* trigonal In$_{3}$SI$_{7}$ (P3m1, No. 156): r2SCAN+rVV10 quadrupole coupling size (S) 11.4 MHz, highest NQR line (S) 5.72 MHz
* hexagonal Mg$_{3}$RuPd$_{2}$Sn$_{3}$ (P$\bar{6}$2m, No. 189): r²SCAN quadrupole coupling size (Ru) 119 MHz, highest NQR line (Ru) 35.7 MHz, field gradient Vzz (Pd) 4.18 ×10²¹ V/m², field gradient's asymmetry (Pd) 0.00, quadrupole coupling size (Pd) 66.7 MHz, highest NQR line (Pd) 20.0 MHz
* tetragonal V$_{2}$CrFe (P4/mmm, No. 123): r²SCAN quadrupole coupling size (Cr) 9.48 MHz, highest NQR line (Cr) 4.74 MHz, field gradient Vzz (Fe) 1.98 ×10²¹ V/m², field gradient's asymmetry (Fe) 0.00
* V6NS2 (C2/m): r²SCAN quadrupole coupling size (S) 3.42 MHz, highest NQR line (S) 1.84 MHz